Within r2SCAN+rVV10, an otherwise bare NiSi(010) slab (Pnma, with b the smallest lattice parameter) carrying 14.2 Br adatoms per nm² (cell area 1.13 nm²) (remark: a rebuilt layer, which a real surface needn't reach; from a provisional projection; the starting surface has a lower form) is found to have a final-state average ICOHP of the unbroken back bonds to Si of surface Ni atoms having 1 added Br neighbors of -2.15 eV.